Computed values

mBEEF run on ZnCd2 (space group Fm-3m) finished: theoretical band gap Eg = 0.00 eV
DFT-LDA run on Ga2Al2Te3S3 (space group Cm) (remark: doubtful) finished: electron effective mass = 0.34 m_e
PBEsol+SOC run on LuInOSe2 (space group P4/nmm) finished: harmonic average of the effective mass of holes over crystal directions = 0.287 m_e
HSE12s run on CsNa2Bi (space group Pmmn), -1% uniaxial strain along [010] finished: theoretical lowest direct bandgap = 0.467 eV
r2SCAN0 run on Na4ZnAs2 (space group R-3m), -2.4% biaxial strain in the (0001) plane, other dimensions held finished: theoretical band gap Eg = 2.15 eV
r2SCAN meta-GGA run on intermetallic CaAg2Cu4 (space group I4/mmm) finished: theoretical band gap Eg = 0.00 eV
bond-order (force field) run on ordered Zn0.25Cd0.75Te (space group Amm2) finished: energy relative to the composition-weighted average of ZnTe and CdTe in their P42/mnm forms = 16.03 meV/atom
r2SCAN meta-GGA run on CoPt3 (space group R-3m) finished: theoretical band gap Eg = 0.00 eV